Simulation summary

r²SCAN+rVV10 gives La$_{6}$SbS$_{5}$ in C2/m a permittivity at 633 nm (ε1) of 0.24 and a permittivity at 633 nm (ε2) of 1.9. r²SCAN+rVV10 gives RaInP in Pnma a permittivity at 633 nm (ε1) of 14 and a permittivity at 633 nm (ε2) of 11. r²SCAN predicts that BaZn$_{9}$Al$_{4}$ in I4/mcm has a permittivity at 633 nm (ε1) of -15 and a permittivity at 633 nm (ε2) of 26. r²SCAN gives Fr$_{2}$NaHgF$_{6}$ in Fm-3m a permittivity at 633 nm (ε1) of 2.8 and a permittivity at 633 nm (ε2) of 0.93. r²SCAN predicts that Sr$_{2}$AlO$_{4}$ in I4/mmm has a permittivity at 633 nm (ε1) of -0.14 and a permittivity at 633 nm (ε2) of 1.8. r²SCAN gives YCu$_{2}$As$_{2}$O$_{4}$Te$_{2}$ in C2/m a permittivity at 633 nm (ε1) of 13 and a permittivity at 633 nm (ε2) of 4.2. r²SCAN predicts that La$_{3}$Pt$_{8}$Ga$_{3}$ in C2/m has a permittivity at 633 nm (ε1) of -0.71 and a permittivity at 633 nm (ε2) of 20. r²SCAN predicts that ScAuGe in Pnma has a permittivity at 633 nm (ε1) of 9.8 and a permittivity at 633 nm (ε2) of 27. r²SCAN predicts that CaCuAg$_{2}$Al$_{2}$ in Cmmm has a permittivity at 633 nm (ε1) of -6.4 and a permittivity at 633 nm (ε2) of 12. r²SCAN gives LaCuAsP in Imm2 a permittivity at 633 nm (ε1) of 12 and a permittivity at 633 nm (ε2) of 13. r²SCAN predicts that Sc$_{4}$Ag$_{3}$Al in P4/mmm has a permittivity at 633 nm (ε1) of -3.6 and a permittivity at 633 nm (ε2) of 12. r²SCAN gives SrY$_{2}$Ag$_{2}$Al$_{7}$ in R-3m a permittivity at 633 nm (ε1) of 0.18 and a permittivity at 633 nm (ε2) of 27. r²SCAN gives kagome LuV$_{6}$Sn$_{6}$ a permittivity at 633 nm (ε1) of 2.8 and a permittivity at 633 nm (ε2) of 17. r²SCAN gives Ti$_{2}$Ir$_{3}$Zn in P4/mmm a permittivity at 633 nm (ε1) of 8.4 and a permittivity at 633 nm (ε2) of 23. r²SCAN gives Sc$_{4}$IrCu$_{3}$ in R-3m a permittivity at 633 nm (ε1) of -1.7 and a permittivity at 633 nm (ε2) of 10. r²SCAN predicts that VRh4Zn3 in R-3m has a permittivity at 633 nm (ε1) of 5.8 and a permittivity at 633 nm (ε2) of 46. r²SCAN predicts that LaNi$_{2}$GaP in P4/nmm has a permittivity at 633 nm (ε1) of -0.23 and a permittivity at 633 nm (ε2) of 12. r²SCAN gives SrCa$_{4}$La in P4/mmm a permittivity at 633 nm (ε1) of -8.5 and a permittivity at 633 nm (ε2) of 7.2. r²SCAN predicts that Sc$_{3}$Ir$_{2}$In$_{3}$ in P-62m has a permittivity at 633 nm (ε1) of -2.7 and a permittivity at 633 nm (ε2) of 20. r²SCAN predicts that Zr4IrCu3 in R-3m has a permittivity at 633 nm (ε1) of -6.7 and a permittivity at 633 nm (ε2) of 14. r²SCAN gives SrAg3In4 in P4/mmm a permittivity at 633 nm (ε1) of -16 and a permittivity at 633 nm (ε2) of 13. r²SCAN predicts that TiCuZn in P4/nmm has a permittivity at 633 nm (ε1) of -6.7 and a permittivity at 633 nm (ε2) of 32. r²SCAN predicts that Nb$_{6}$IrSn in Pm-3 has a permittivity at 633 nm (ε1) of -6.7 and a permittivity at 633 nm (ε2) of 31. r²SCAN gives WNiP in P-62m a permittivity at 633 nm (ε1) of 4.3 and a permittivity at 633 nm (ε2) of 17. r²SCAN gives CeTl$_{2}$Sn in P4/mmm a permittivity at 633 nm (ε1) of -14 and a permittivity at 633 nm (ε2) of 21. r²SCAN predicts that Cu$_{4}$Au$_{4}$Ge in I4/mmm has a permittivity at 633 nm (ε1) of -15 and a permittivity at 633 nm (ε2) of 11. r²SCAN predicts that Zr$_{2}$Ir$_{3}$In$_{2}$ in R-3m has a permittivity at 633 nm (ε1) of 8.7 and a permittivity at 633 nm (ε2) of 18. r²SCAN gives La$_{5}$Cu$_{2}$Au$_{3}$Al$_{15}$ in I4mm a permittivity at 633 nm (ε1) of -3.5 and a permittivity at 633 nm (ε2) of 26. r²SCAN predicts that Pt$_{8}$Te in I4/mmm has a permittivity at 633 nm (ε1) of -18 and a permittivity at 633 nm (ε2) of 30. r²SCAN predicts that Dy6Zn23 in Fm-3m has a permittivity at 633 nm (ε1) of -3.5 and a permittivity at 633 nm (ε2) of 26. r²SCAN predicts that TiCoRuZn in P4mm has a permittivity at 633 nm (ε1) of 7.8 and a permittivity at 633 nm (ε2) of 24. r²SCAN gives PdPt2Cu5 in I4/mmm a permittivity at 633 nm (ε1) of -12 and a permittivity at 633 nm (ε2) of 20.